First-principles data

We ran PET-MAD-S 1.6+D3(BJ) (machine-learned potential) on CaMgSi2P4 in I-4 and found that its lowest zone-center optical phonon frequency (negative if imaginary) is 99.00 cm^-1.

We ran PBEsol on YNiIn in C2/m and found that its lowest zone-center optical phonon frequency (negative if imaginary) is 81.96 cm^-1.

When orthorhombic SrLaAgSTe$_{2}$ in No. 63 is calculated with PET-OMAD-S (machine-learned potential), the lowest zone-center optical phonon frequency (negative if imaginary) is 45.90 cm^-1.

When hexagonal aluminum boride AlB$_{2}$ in No. 191 (with the lattice vectors of MgB$_{2}$) is calculated with r2SCAN, the lowest zone-center optical phonon frequency (negative if imaginary) is 193.8 cm^-1.